Relaxed structures from a DFT study of interstitial Li at the threading edge (a-type) dislocation in SiC (P63mc)

They can include metastable forms and reference structures, such as a clean host or a free molecule. Learned potentials proposed many of the starting structures, and made any amorphous part.

The defect in the dipole's cell (C240LiSi240, charge -2, net moment 1 μB), relaxed in r2SCAN:
481
Lattice="13.9724 -16.1839 0.0157 16.7774 16.1839 -0.0009 0 0 10.0766" pbc="T T T"
Si 7.488 -5.978 0.008
Si 10.507 -5.941 0.007
Si 3.018 -3.272 0.009
Si 8.908 -3.338 0.019
Si 11.852 -3.199 0.012
Si 14.898 -3.142 0.013
Si 18.038 -3.039 0.02
Si 9.945 -0.527 0.013
Si 12.953 -0.444 0.011
Si 16.008 -0.38 0.031
Si 7.65 2.087 0.027
Si 13.929 2.309 0.006
Si 16.927 2.382 0.011
Si 21.19 5.179 0.007
Si 19.657 7.716 0.004
Si 21.207 10.242 0.005
Si 4.82 -0.774 0.076
Si 7.126 -0.815 0.121
Si 19.159 -0.253 0.134
C 22.634 2.489 1.837
C 19.73 2.568 1.844
C 14.847 -13.962 1.891
C 10.436 -11.251 1.881
C 13.501 -11.272 1.89
C 16.628 -11.303 1.9
C 9.003 -8.596 1.881
C 12.042 -8.607 1.889
C 15.12 -8.585 1.896
C 18.239 -8.557 1.902
C 21.336 -8.538 1.904
C 7.486 -6.012 1.88
C 10.509 -5.969 1.889
C 13.533 -5.907 1.896
C 16.621 -5.841 1.899
C 22.909 -5.757 1.896
C 19.771 -5.709 1.907
C 5.962 -3.464 1.865
C 8.917 -3.375 1.891
C 3.031 -3.265 1.89
C 11.854 -3.23 1.9
C 14.882 -3.167 1.905
C 24.642 -3.086 1.897
C 18.011 -3.042 1.919
C 21.427 -2.926 1.872
C 7.316 -0.771 1.935
C 4.686 -0.677 1.924
C 10.035 -0.552 1.887
C 1.849 -0.493 1.871
C 12.954 -0.458 1.893
C 15.936 -0.395 1.91
C 26.588 -0.414 1.884
C 29.617 -0.445 1.889
C 23.586 -0.315 1.851
C 4.088 2.11 1.882
C 7.498 2.055 1.906
C 10.776 2.215 1.885
C 13.875 2.299 1.89
C 25.52 2.308 1.865
C 28.529 2.252 1.881
C 16.844 2.407 1.883
C 5.818 4.817 1.889
C 8.975 4.884 1.898
C 12.103 4.973 1.891
C 15.157 5.038 1.888
C 24.203 5.027 1.87
C 18.159 5.104 1.88
C 21.188 5.121 1.878
C 22.727 7.642 1.877
C 10.473 7.668 1.888
C 13.568 7.696 1.886
C 16.616 7.714 1.884
C 19.657 7.686 1.881
C 21.206 10.215 1.879
C 18.185 10.326 1.884
C 12.066 10.379 1.882
C 15.147 10.372 1.883
C 16.83 13.028 1.884
C 13.782 13.057 1.882
C 18.895 -0.139 1.968
Si 13.221 -14.859 2.518
Si 11.927 -12.161 2.517
Si 15.022 -12.18 2.517
Si 10.504 -9.493 2.519
Si 13.57 -9.493 2.521
Si 16.675 -9.485 2.521
Si 19.793 -9.508 2.522
Si 9.003 -6.861 2.525
Si 5.952 -6.824 2.524
Si 12.033 -6.84 2.525
Si 15.099 -6.782 2.524
Si 18.222 -6.7 2.523
Si 21.333 -6.671 2.525
Si 7.459 -4.292 2.525
Si 4.461 -4.247 2.524
Si 10.425 -4.218 2.531
Si 13.411 -4.12 2.528
Si 16.51 -4.03 2.532
Si 26.155 -4.016 2.526
Si 22.982 -3.927 2.535
Si 19.735 -3.809 2.538
Si 5.994 -1.754 2.537
Si 8.735 -1.63 2.542
Si 3.206 -1.501 2.536
Si 11.563 -1.442 2.526
Si 14.531 -1.376 2.529
Si 24.986 -1.309 2.519
Si 28.039 -1.349 2.521
Si 22.037 -1.18 2.543
Si 5.657 0.993 2.479
Si 9.293 1.169 2.506
Si 2.368 1.259 2.501
Si 12.434 1.317 2.517
Si 15.466 1.389 2.525
Si 23.967 1.448 2.503
Si 26.947 1.356 2.513
Si 18.385 1.54 2.519
Si 4.206 3.921 2.497
Si 7.418 3.884 2.509
Si 10.591 4.015 2.509
Si 13.681 4.087 2.518
Si 25.658 4.072 2.51
Si 16.697 4.16 2.522
Si 22.669 4.209 2.519
Si 19.684 4.265 2.525
Si 8.93 6.719 2.512
Si 12.038 6.773 2.515
Si 15.104 6.807 2.52
Si 18.134 6.835 2.522
Si 21.187 6.834 2.523
Si 24.238 6.758 2.517
Si 19.675 9.41 2.523
Si 10.486 9.489 2.511
Si 13.595 9.479 2.515
Si 16.649 9.467 2.52
Si 15.271 12.143 2.515
Si 18.28 12.077 2.522
Si 17.083 14.804 2.512
Si 17.607 -1.245 2.552
Si 21.162 1.692 2.554
Li 20.421 -0.173 3.646
C 22.034 -1.298 4.333
C 21.113 1.701 4.335
C 13.257 -14.866 4.417
C 11.945 -12.17 4.412
C 15.035 -12.183 4.417
C 10.51 -9.504 4.411
C 13.577 -9.5 4.417
C 16.677 -9.486 4.424
C 19.794 -9.523 4.43
C 9.004 -6.874 4.408
C 12.032 -6.856 4.416
C 5.949 -6.834 4.404
C 15.093 -6.793 4.425
C 18.222 -6.71 4.43
C 21.331 -6.685 4.432
C 4.461 -4.267 4.394
C 7.459 -4.325 4.398
C 10.422 -4.251 4.413
C 13.39 -4.141 4.423
C 16.486 -4.049 4.435
C 22.999 -3.978 4.443
C 26.178 -4.023 4.426
C 19.737 -3.809 4.439
C 6 -1.817 4.354
C 8.769 -1.722 4.41
C 3.247 -1.524 4.409
C 11.53 -1.475 4.418
C 14.47 -1.402 4.424
C 28.082 -1.362 4.416
C 17.478 -1.3 4.443
C 25.016 -1.31 4.411
C 5.545 1.085 4.404
C 9.315 1.189 4.405
C 2.383 1.265 4.41
C 12.391 1.307 4.422
C 26.981 1.345 4.407
C 15.401 1.373 4.428
C 23.982 1.418 4.389
C 18.287 1.583 4.425
C 7.405 3.837 4.416
C 4.2 3.937 4.406
C 10.581 4.011 4.413
C 13.66 4.074 4.419
C 25.669 4.058 4.404
C 16.668 4.163 4.419
C 22.676 4.207 4.396
C 19.656 4.277 4.403
C 8.923 6.702 4.415
C 12.037 6.764 4.415
C 15.097 6.804 4.414
C 18.124 6.838 4.406
C 21.182 6.831 4.4
C 24.241 6.755 4.403
C 19.673 9.404 4.401
C 10.496 9.468 4.416
C 13.604 9.473 4.412
C 16.654 9.463 4.407
C 15.295 12.134 4.407
C 18.298 12.066 4.401
C 17.128 14.787 4.407
Si 14.867 -13.97 5.039
Si 10.442 -11.264 5.036
Si 13.512 -11.282 5.037
Si 16.636 -11.307 5.034
Si 9.001 -8.605 5.041
Si 12.043 -8.617 5.041
Si 15.12 -8.592 5.04
Si 18.242 -8.57 5.04
Si 21.334 -8.553 5.041
Si 7.481 -6.025 5.045
Si 10.501 -5.983 5.046
Si 13.521 -5.917 5.044
Si 16.612 -5.85 5.045
Si 22.921 -5.778 5.044
Si 19.767 -5.718 5.037
Si 3.061 -3.276 5.036
Si 11.821 -3.245 5.045
Si 14.846 -3.175 5.047
Si 24.659 -3.084 5.035
Si 21.458 -2.914 5.035
Si 4.806 -0.682 5.007
Si 29.669 -0.455 5.046
Si 26.618 -0.427 5.034
Si 23.519 -0.349 5
Si 7.495 1.884 5.028
Si 4.074 2.123 5.011
Si 10.761 2.208 5.029
Si 28.55 2.239 5.037
Si 13.839 2.279 5.047
Si 25.519 2.283 5.03
Si 22.586 2.444 5.007
Si 19.718 2.535 5.033
Si 5.826 4.787 5.023
Si 8.956 4.842 5.021
Si 12.09 4.96 5.034
Si 15.141 5.03 5.043
Si 24.201 5.015 5.034
Si 18.147 5.1 5.043
Si 21.179 5.102 5.028
Si 10.473 7.65 5.029
Si 22.722 7.632 5.039
Si 13.567 7.689 5.035
Si 16.616 7.71 5.039
Si 19.656 7.679 5.038
Si 21.209 10.21 5.042
Si 18.197 10.321 5.036
Si 12.076 10.374 5.031
Si 15.16 10.368 5.034
Si 16.863 13.021 5.033
Si 13.812 13.053 5.027
Si 5.973 -3.479 5.05
Si 8.901 -3.414 5.054
Si 17.978 -3.048 5.055
Si 7.323 -0.888 5.105
Si 9.963 -0.571 5.055
Si 1.924 -0.501 5.052
Si 12.887 -0.472 5.052
Si 15.857 -0.402 5.062
Si 18.7 -0.107 5.115
Si 16.788 2.404 5.067
C 14.863 -13.966 6.934
C 13.505 -11.27 6.927
C 16.627 -11.303 6.93
C 10.442 -11.248 6.922
C 9.008 -8.583 6.921
C 12.042 -8.598 6.928
C 15.118 -8.584 6.934
C 18.238 -8.573 6.939
C 21.335 -8.549 6.941
C 7.487 -6.003 6.92
C 10.497 -5.951 6.928
C 13.524 -5.899 6.935
C 16.618 -5.847 6.943
C 19.757 -5.734 6.939
C 22.889 -5.741 6.945
C 5.952 -3.504 6.912
C 8.867 -3.355 6.924
C 3.043 -3.284 6.907
C 11.815 -3.221 6.93
C 14.86 -3.164 6.938
C 24.612 -3.066 6.935
C 21.324 -2.861 6.947
C 5.122 -0.793 6.89
C 6.762 -0.843 6.945
C 9.799 -0.553 6.941
C 2.037 -0.509 6.935
C 12.858 -0.465 6.938
C 29.687 -0.452 6.934
C 15.884 -0.405 6.949
C 26.615 -0.42 6.924
C 23.562 -0.337 6.893
C 4.095 2.116 6.921
C 7.578 2.069 6.933
C 10.793 2.228 6.93
C 28.545 2.247 6.925
C 13.869 2.296 6.939
C 25.523 2.301 6.914
C 22.627 2.533 6.88
C 19.738 2.569 6.906
C 5.829 4.793 6.926
C 8.99 4.892 6.919
C 12.108 4.984 6.927
C 15.161 5.034 6.931
C 24.209 5.05 6.913
C 18.158 5.114 6.921
C 21.184 5.164 6.899
C 10.471 7.677 6.926
C 13.57 7.703 6.926
C 16.617 7.723 6.922
C 19.651 7.704 6.914
C 22.727 7.664 6.915
C 21.201 10.219 6.915
C 18.188 10.333 6.917
C 12.061 10.393 6.925
C 15.152 10.382 6.922
C 16.854 13.031 6.917
C 13.789 13.064 6.917
C 18 -3.068 6.952
C 18.876 -0.301 6.954
C 16.852 2.366 6.95
Si 4.582 -2.493 7.55
Si 25.166 0.536 7.543
Si 22.32 0.832 7.523
Si 9.114 3.076 7.547
Si 24.125 3.314 7.543
Si 21.194 3.465 7.544
Si 7.388 5.768 7.547
Si 8.907 8.594 7.55
Si 13.64 11.285 7.549
Si 15.389 13.959 7.548
Si 16.522 -13.109 7.562
Si 13.358 -13.048 7.559
Si 11.991 -10.369 7.558
Si 15.084 -10.387 7.559
Si 18.232 -10.432 7.56
Si 8.964 -10.318 7.558
Si 7.491 -7.715 7.563
Si 10.523 -7.704 7.563
Si 13.569 -7.688 7.562
Si 16.665 -7.667 7.562
Si 19.781 -7.605 7.56
Si 5.96 -5.18 7.566
Si 8.964 -5.094 7.57
Si 11.968 -5.003 7.564
Si 15.026 -4.962 7.564
Si 18.138 -4.879 7.565
Si 24.495 -4.865 7.559
Si 21.32 -4.764 7.556
Si 7.334 -2.541 7.58
Si 10.24 -2.33 7.566
Si 13.252 -2.254 7.565
Si 16.324 -2.19 7.572
Si 26.264 -2.192 7.556
Si 23.085 -2.078 7.552
Si 19.499 -2.049 7.574
Si 3.761 0.336 7.563
Si 8.064 0.319 7.592
Si 0.567 0.446 7.553
Si 11.221 0.449 7.568
Si 14.279 0.515 7.577
Si 28.218 0.479 7.559
Si 17.273 0.598 7.609
Si 20.096 0.881 7.565
Si 5.842 2.915 7.556
Si 12.273 3.19 7.56
Si 27.074 3.171 7.553
Si 15.314 3.257 7.576
Si 18.251 3.381 7.566
Si 10.516 5.853 7.55
Si 13.613 5.916 7.559
Si 22.716 5.949 7.557
Si 16.643 5.97 7.563
Si 19.662 5.986 7.559
Si 21.193 8.508 7.56
Si 12.022 8.593 7.552
Si 15.101 8.611 7.556
Si 18.147 8.589 7.557
Si 19.734 11.158 7.557
Si 16.711 11.262 7.553
Si 18.431 13.902 7.553
C 8.957 -10.311 9.44
C 7.494 -7.7 9.443
C 5.965 -5.152 9.441
C 4.529 -2.481 9.435
C 7.408 -2.519 9.449
C 3.572 0.369 9.434
C 8.292 0.371 9.45
C 11.339 0.474 9.45
C 25.058 0.554 9.434
C 22.049 0.844 9.428
C 27.045 3.186 9.439
C 24.105 3.323 9.415
C 18.293 3.388 9.431
C 21.204 3.517 9.413
C 16.656 5.977 9.447
C 19.667 6.006 9.439
C 22.722 5.969 9.435
C 21.198 8.521 9.442
C 15.1 8.618 9.449
C 18.144 8.598 9.446
C 19.719 11.164 9.447
C 13.624 11.292 9.446
C 16.694 11.271 9.448
C 18.381 13.914 9.445
C 15.343 13.968 9.444
C 14.445 -15.724 9.453
C 16.488 -13.096 9.463
C 13.324 -13.036 9.453
C 11.98 -10.359 9.45
C 15.073 -10.378 9.46
C 18.229 -10.428 9.468
C 10.527 -7.698 9.451
C 13.571 -7.678 9.459
C 16.668 -7.66 9.465
C 19.779 -7.596 9.469
C 22.881 -7.585 9.468
C 8.985 -5.085 9.453
C 11.987 -4.989 9.459
C 15.044 -4.949 9.464
C 18.151 -4.868 9.471
C 24.485 -4.86 9.461
C 21.321 -4.773 9.462
C 10.3 -2.309 9.457
C 13.309 -2.238 9.463
C 16.382 -2.177 9.474
C 26.222 -2.186 9.458
C 19.577 -2.055 9.503
C 23.044 -2.084 9.458
C 14.378 0.535 9.464
C 28.143 0.49 9.45
C 17.431 0.617 9.485
C 20.41 0.875 9.452
C 5.839 2.884 9.459
C 9.153 3.104 9.459
C 12.316 3.21 9.456
C 15.357 3.277 9.456
C 7.389 5.776 9.455
C 10.53 5.869 9.455
C 13.627 5.929 9.453
C 12.022 8.602 9.45
Si 14.82 -13.959 10.078
Si 13.487 -11.263 10.077
Si 16.613 -11.299 10.08
Si 10.424 -11.239 10.074
Si 9 -8.575 10.079
Si 12.038 -8.59 10.079
Si 15.115 -8.576 10.079
Si 18.238 -8.568 10.08
Si 21.335 -8.541 10.082
Si 13.535 -5.884 10.082
Si 16.628 -5.831 10.081
Si 19.76 -5.731 10.083
Si 22.888 -5.736 10.075
Si 5.962 -3.434 10.079
Si 24.587 -3.053 10.077
Si 21.331 -2.906 10.065
Si 1.918 -0.495 10.066
Si 26.522 -0.404 10.074
Si 29.611 -0.44 10.08
Si 23.384 -0.289 10.068
Si 4.047 2.113 10.076
Si 10.847 2.239 10.076
Si 25.475 2.315 10.062
Si 28.499 2.257 10.073
Si 22.578 2.523 10.054
Si 19.815 2.559 10.07
Si 5.83 4.791 10.066
Si 9.007 4.906 10.074
Si 12.128 4.993 10.075
Si 15.185 5.044 10.08
Si 24.191 5.047 10.07
Si 18.186 5.113 10.081
Si 10.477 7.685 10.069
Si 13.573 7.711 10.073
Si 16.623 7.725 10.078
Si 22.731 7.675 10.079
Si 18.18 10.339 10.078
Si 12.052 10.403 10.066
Si 15.142 10.39 10.072
Si 16.822 13.043 10.074
Si 13.757 13.076 10.068

The defect in the dipole's cell (C240LiSi240, charge +2, net moment 1 μB), relaxed in r2SCAN:
481
Lattice="13.9724 -16.1839 0.0157 16.7774 16.1839 -0.0009 0 0 10.0766" pbc="T T T"
Si 23.349 -0.298 0.015
Si 7.632 2.07 0.01
Si 21.183 5.201 0.008
Si 4.823 -0.752 0.055
Si 19.165 -0.255 0.073
C 5.974 -3.461 1.838
C 7.391 -1.005 1.783
C 14.821 -13.953 1.896
C 10.421 -11.253 1.885
C 13.487 -11.27 1.894
C 16.612 -11.293 1.904
C 8.996 -8.598 1.877
C 12.039 -8.61 1.887
C 15.115 -8.581 1.896
C 18.236 -8.565 1.904
C 21.332 -8.548 1.906
C 7.487 -6.012 1.867
C 10.516 -5.98 1.877
C 13.537 -5.904 1.89
C 16.627 -5.842 1.895
C 22.904 -5.767 1.899
C 19.768 -5.725 1.907
C 8.941 -3.414 1.865
C 3.044 -3.235 1.884
C 11.868 -3.227 1.891
C 14.9 -3.165 1.893
C 24.623 -3.084 1.902
C 18.033 -3.049 1.899
C 21.398 -2.945 1.887
C 4.732 -0.615 1.926
C 1.856 -0.478 1.869
C 10.057 -0.54 1.891
C 12.983 -0.455 1.884
C 15.985 -0.386 1.887
C 26.537 -0.413 1.893
C 29.6 -0.439 1.893
C 23.44 -0.316 1.898
C 18.962 -0.116 1.896
C 7.468 1.954 1.9
C 4.033 2.147 1.888
C 10.774 2.211 1.889
C 13.875 2.302 1.88
C 25.481 2.302 1.88
C 28.503 2.253 1.889
C 16.841 2.41 1.861
C 22.575 2.472 1.867
C 19.711 2.605 1.859
C 5.811 4.8 1.892
C 8.959 4.854 1.899
C 12.096 4.971 1.889
C 15.151 5.045 1.88
C 24.188 5.023 1.875
C 18.146 5.126 1.873
C 21.177 5.139 1.881
C 22.724 7.65 1.873
C 10.465 7.657 1.889
C 13.561 7.7 1.884
C 16.61 7.731 1.879
C 19.653 7.702 1.876
C 21.209 10.227 1.867
C 18.187 10.346 1.879
C 12.058 10.381 1.884
C 15.142 10.383 1.882
C 16.828 13.04 1.882
C 13.771 13.064 1.884
Si 13.197 -14.854 2.525
Si 11.913 -12.159 2.522
Si 15.004 -12.172 2.523
Si 10.499 -9.494 2.52
Si 13.564 -9.492 2.523
Si 16.665 -9.48 2.524
Si 19.789 -9.511 2.525
Si 9.006 -6.866 2.517
Si 5.95 -6.819 2.516
Si 12.041 -6.848 2.519
Si 15.1 -6.783 2.521
Si 18.221 -6.711 2.524
Si 21.331 -6.685 2.528
Si 7.467 -4.303 2.508
Si 4.456 -4.241 2.509
Si 10.455 -4.243 2.514
Si 13.427 -4.122 2.519
Si 16.522 -4.035 2.52
Si 22.987 -3.953 2.539
Si 26.15 -4.014 2.53
Si 19.733 -3.848 2.535
Si 5.982 -1.764 2.513
Si 8.826 -1.699 2.518
Si 3.219 -1.471 2.534
Si 11.598 -1.442 2.521
Si 14.57 -1.378 2.506
Si 17.673 -1.252 2.494
Si 24.931 -1.311 2.532
Si 28.013 -1.346 2.528
Si 5.511 1.099 2.506
Si 9.314 1.167 2.517
Si 2.327 1.277 2.508
Si 12.44 1.318 2.51
Si 15.465 1.396 2.502
Si 23.929 1.446 2.532
Si 26.92 1.358 2.524
Si 18.379 1.546 2.48
Si 7.4 3.861 2.508
Si 4.177 3.95 2.505
Si 10.588 4.014 2.51
Si 13.677 4.095 2.511
Si 25.645 4.071 2.52
Si 16.689 4.176 2.506
Si 22.652 4.229 2.529
Si 19.664 4.314 2.528
Si 8.921 6.71 2.515
Si 12.035 6.775 2.515
Si 15.1 6.82 2.515
Si 24.231 6.762 2.519
Si 18.125 6.86 2.518
Si 21.181 6.854 2.521
Si 19.67 9.426 2.517
Si 10.485 9.481 2.515
Si 13.592 9.485 2.514
Si 16.645 9.485 2.516
Si 18.281 12.096 2.518
Si 15.266 12.152 2.515
Si 17.073 14.811 2.513
Si 21.921 -1.267 2.64
Si 21.091 1.794 2.655
C 5.978 -1.833 4.32
C 13.253 -14.86 4.423
C 11.938 -12.167 4.417
C 15.029 -12.179 4.422
C 10.507 -9.502 4.411
C 13.574 -9.498 4.418
C 16.674 -9.486 4.426
C 19.79 -9.526 4.433
C 9.007 -6.872 4.399
C 12.037 -6.854 4.41
C 5.947 -6.826 4.396
C 15.097 -6.79 4.421
C 18.223 -6.717 4.43
C 21.332 -6.698 4.435
C 4.453 -4.265 4.378
C 7.464 -4.324 4.381
C 10.437 -4.251 4.395
C 13.402 -4.137 4.414
C 16.502 -4.046 4.425
C 23.003 -3.996 4.447
C 26.176 -4.024 4.43
C 19.745 -3.831 4.438
C 8.781 -1.717 4.389
C 3.257 -1.503 4.405
C 11.537 -1.473 4.411
C 14.493 -1.407 4.403
C 28.079 -1.358 4.42
C 17.56 -1.319 4.384
C 22.032 -1.317 4.389
C 25.022 -1.321 4.416
C 5.592 1.094 4.424
C 9.256 1.166 4.425
C 2.391 1.274 4.415
C 12.377 1.306 4.416
C 26.974 1.347 4.417
C 15.397 1.386 4.409
C 23.977 1.42 4.41
C 18.286 1.595 4.395
C 21.115 1.656 4.416
C 4.195 3.939 4.412
C 7.4 3.853 4.415
C 10.574 4.001 4.414
C 13.657 4.078 4.412
C 25.661 4.06 4.413
C 16.667 4.174 4.404
C 22.668 4.214 4.404
C 19.651 4.285 4.404
C 8.921 6.697 4.417
C 12.033 6.761 4.414
C 15.096 6.811 4.408
C 18.121 6.849 4.401
C 21.177 6.842 4.398
C 24.236 6.76 4.403
C 19.669 9.414 4.394
C 10.496 9.462 4.418
C 13.602 9.476 4.411
C 16.653 9.475 4.403
C 15.294 12.142 4.406
C 18.299 12.082 4.396
C 17.13 14.798 4.407
Si 14.86 -13.961 5.047
Si 10.439 -11.261 5.042
Si 13.504 -11.278 5.042
Si 16.621 -11.301 5.041
Si 9.001 -8.604 5.039
Si 12.043 -8.618 5.04
Si 15.117 -8.591 5.041
Si 18.235 -8.574 5.043
Si 21.332 -8.559 5.046
Si 7.484 -6.032 5.034
Si 10.508 -5.992 5.038
Si 13.527 -5.92 5.039
Si 16.616 -5.856 5.042
Si 19.77 -5.743 5.041
Si 5.962 -3.514 5.032
Si 8.919 -3.445 5.039
Si 3.057 -3.265 5.029
Si 11.837 -3.25 5.038
Si 14.862 -3.183 5.038
Si 18.008 -3.077 5.044
Si 24.663 -3.096 5.045
Si 4.807 -0.668 5.006
Si 12.897 -0.469 5.044
Si 15.834 -0.372 5.042
Si 23.569 -0.354 5.01
Si 26.624 -0.423 5.043
Si 29.666 -0.449 5.05
Si 7.476 2.015 5.044
Si 4.068 2.138 5.037
Si 10.744 2.208 5.042
Si 28.546 2.244 5.045
Si 13.824 2.294 5.039
Si 25.523 2.291 5.045
Si 16.771 2.435 5.047
Si 22.601 2.465 5.035
Si 19.716 2.559 5.047
Si 5.807 4.805 5.031
Si 8.963 4.857 5.027
Si 12.087 4.963 5.033
Si 15.134 5.044 5.036
Si 24.201 5.024 5.041
Si 18.14 5.12 5.041
Si 21.176 5.12 5.033
Si 10.474 7.648 5.032
Si 22.72 7.639 5.037
Si 13.564 7.694 5.034
Si 16.612 7.724 5.035
Si 19.651 7.692 5.035
Si 21.203 10.209 5.034
Si 18.193 10.333 5.032
Si 12.076 10.372 5.033
Si 15.157 10.375 5.034
Si 16.859 13.029 5.032
Si 13.811 13.056 5.031
Si 22.923 -5.797 5.05
Si 21.468 -2.974 5.051
Si 7.31 -1.075 5.124
Si 9.978 -0.566 5.058
Si 1.92 -0.492 5.053
Si 18.525 -0.038 5.116
Li 21.036 -0.083 5.536
C 14.857 -13.961 6.94
C 13.499 -11.268 6.931
C 16.62 -11.301 6.935
C 10.435 -11.246 6.927
C 9.006 -8.578 6.918
C 12.042 -8.597 6.926
C 15.116 -8.582 6.934
C 18.235 -8.576 6.942
C 21.333 -8.555 6.945
C 7.489 -5.997 6.907
C 10.504 -5.951 6.918
C 13.528 -5.897 6.929
C 16.621 -5.846 6.938
C 19.759 -5.744 6.942
C 5.955 -3.496 6.89
C 8.889 -3.36 6.899
C 3.049 -3.267 6.899
C 11.827 -3.221 6.921
C 14.872 -3.161 6.928
C 18.014 -3.066 6.938
C 24.608 -3.067 6.942
C 5.147 -0.775 6.872
C 6.785 -0.809 6.887
C 9.816 -0.555 6.93
C 2.042 -0.5 6.935
C 12.875 -0.466 6.928
C 15.912 -0.402 6.919
C 26.605 -0.418 6.933
C 29.684 -0.446 6.938
C 18.995 -0.304 6.852
C 23.549 -0.334 6.902
C 4.091 2.125 6.933
C 7.577 2.084 6.935
C 10.789 2.226 6.936
C 13.868 2.3 6.929
C 25.514 2.304 6.93
C 28.537 2.25 6.933
C 16.852 2.39 6.928
C 19.729 2.598 6.911
C 22.624 2.556 6.9
C 5.824 4.793 6.932
C 8.988 4.893 6.923
C 12.104 4.984 6.925
C 15.157 5.045 6.922
C 18.151 5.134 6.917
C 24.204 5.059 6.919
C 21.178 5.182 6.901
C 10.469 7.675 6.928
C 13.565 7.708 6.924
C 16.613 7.737 6.918
C 19.647 7.72 6.91
C 22.724 7.675 6.911
C 21.199 10.231 6.906
C 18.187 10.348 6.911
C 12.058 10.395 6.927
C 15.149 10.391 6.92
C 16.854 13.04 6.915
C 13.785 13.068 6.92
C 22.888 -5.749 6.95
C 21.329 -2.882 6.953
Si 7.357 -2.57 7.543
Si 4.587 -2.483 7.539
Si 15.385 13.965 7.55
Si 16.504 -13.099 7.569
Si 13.348 -13.044 7.565
Si 11.986 -10.368 7.562
Si 15.075 -10.383 7.563
Si 18.222 -10.429 7.565
Si 8.963 -10.312 7.561
Si 7.491 -7.712 7.557
Si 10.525 -7.707 7.559
Si 13.568 -7.689 7.56
Si 16.663 -7.67 7.563
Si 19.778 -7.615 7.564
Si 5.96 -5.182 7.552
Si 8.973 -5.108 7.557
Si 11.976 -5.008 7.558
Si 15.031 -4.966 7.559
Si 18.142 -4.891 7.561
Si 24.494 -4.87 7.564
Si 21.322 -4.789 7.567
Si 10.26 -2.336 7.556
Si 13.267 -2.258 7.557
Si 16.34 -2.199 7.559
Si 26.263 -2.192 7.563
Si 19.533 -2.091 7.552
Si 23.09 -2.087 7.565
Si 3.755 0.35 7.561
Si 8.109 0.338 7.564
Si 0.56 0.452 7.556
Si 11.238 0.453 7.565
Si 14.284 0.527 7.567
Si 25.166 0.54 7.562
Si 28.212 0.483 7.567
Si 17.255 0.645 7.578
Si 20.091 0.941 7.595
Si 22.352 0.867 7.563
Si 5.826 2.928 7.568
Si 9.117 3.089 7.558
Si 12.27 3.198 7.56
Si 27.069 3.175 7.564
Si 15.302 3.278 7.565
Si 24.129 3.331 7.562
Si 18.241 3.415 7.566
Si 21.193 3.496 7.555
Si 7.383 5.77 7.552
Si 10.515 5.858 7.554
Si 13.607 5.926 7.556
Si 16.635 5.991 7.558
Si 19.656 6.008 7.558
Si 22.714 5.964 7.559
Si 21.189 8.518 7.554
Si 8.906 8.586 7.554
Si 12.019 8.596 7.553
Si 15.096 8.622 7.554
Si 18.142 8.605 7.554
Si 19.732 11.17 7.551
Si 13.637 11.289 7.551
Si 16.706 11.271 7.551
Si 18.427 13.91 7.551
C 8.948 -10.309 9.443
C 7.492 -7.697 9.436
C 10.525 -7.699 9.445
C 5.965 -5.15 9.425
C 8.989 -5.089 9.436
C 4.533 -2.464 9.428
C 7.414 -2.539 9.395
C 10.307 -2.309 9.447
C 3.571 0.379 9.432
C 8.305 0.368 9.417
C 11.351 0.473 9.446
C 17.449 0.618 9.436
C 20.407 0.899 9.447
C 22.039 0.856 9.435
C 27.028 3.185 9.45
C 15.354 3.285 9.443
C 24.089 3.326 9.436
C 18.289 3.403 9.43
C 21.196 3.534 9.422
C 13.62 5.933 9.449
C 16.649 5.99 9.442
C 19.66 6.02 9.437
C 22.716 5.978 9.436
C 21.194 8.53 9.436
C 15.093 8.627 9.446
C 18.139 8.612 9.441
C 19.72 11.179 9.441
C 13.617 11.297 9.448
C 16.689 11.281 9.445
C 18.379 13.923 9.442
C 15.336 13.973 9.445
C 14.436 -15.719 9.456
C 16.475 -13.09 9.47
C 13.309 -13.034 9.459
C 11.971 -10.36 9.453
C 15.064 -10.376 9.463
C 18.224 -10.432 9.472
C 13.568 -7.677 9.457
C 16.667 -7.662 9.464
C 19.777 -7.602 9.471
C 22.876 -7.59 9.472
C 11.99 -4.989 9.452
C 15.049 -4.949 9.457
C 18.155 -4.871 9.464
C 24.478 -4.861 9.465
C 21.319 -4.779 9.471
C 13.319 -2.238 9.453
C 16.393 -2.177 9.458
C 26.212 -2.185 9.463
C 19.585 -2.051 9.475
C 23.032 -2.086 9.468
C 14.394 0.537 9.451
C 25.028 0.548 9.458
C 28.126 0.491 9.458
C 5.832 2.879 9.467
C 9.144 3.094 9.469
C 12.313 3.21 9.455
C 7.383 5.77 9.46
C 10.522 5.863 9.458
C 12.015 8.603 9.452
Si 5.958 -3.438 10.049
Si 14.801 -13.955 10.083
Si 13.476 -11.261 10.081
Si 16.6 -11.292 10.084
Si 10.414 -11.238 10.079
Si 8.997 -8.574 10.076
Si 12.036 -8.592 10.078
Si 15.111 -8.575 10.08
Si 18.233 -8.57 10.082
Si 21.332 -8.545 10.084
Si 7.489 -5.979 10.072
Si 10.513 -5.949 10.073
Si 13.539 -5.887 10.077
Si 16.63 -5.836 10.077
Si 19.759 -5.743 10.083
Si 22.889 -5.744 10.078
Si 8.921 -3.351 10.065
Si 3.014 -3.26 10.077
Si 11.866 -3.205 10.079
Si 14.908 -3.148 10.076
Si 24.583 -3.057 10.08
Si 18.048 -3.049 10.075
Si 21.333 -2.916 10.065
Si 7.121 -0.834 10.071
Si 1.905 -0.489 10.062
Si 9.962 -0.531 10.077
Si 12.97 -0.448 10.076
Si 16.024 -0.384 10.077
Si 26.504 -0.406 10.081
Si 29.597 -0.438 10.084
Si 4.026 2.127 10.07
Si 10.846 2.239 10.074
Si 13.928 2.315 10.073
Si 25.46 2.315 10.077
Si 28.483 2.258 10.081
Si 16.92 2.396 10.064
Si 22.561 2.538 10.072
Si 19.809 2.586 10.074
Si 5.823 4.795 10.068
Si 8.999 4.903 10.075
Si 12.124 4.998 10.074
Si 15.178 5.057 10.072
Si 18.177 5.136 10.075
Si 24.184 5.056 10.075
Si 10.473 7.683 10.07
Si 13.568 7.718 10.072
Si 16.617 7.742 10.074
Si 19.651 7.733 10.076
Si 22.727 7.685 10.075
Si 21.203 10.249 10.071
Si 12.049 10.403 10.068
Si 15.137 10.398 10.071
Si 18.175 10.354 10.073
Si 13.751 13.078 10.07
Si 16.815 13.051 10.072
